Simulation summary

| formula | space group | system | theory | substitutional energy [eV] |
|---|---|---|---|---|
| TaW | P4/nmm | Pb substituting for Ta, 1 in 16 | r²SCAN | 2.38 |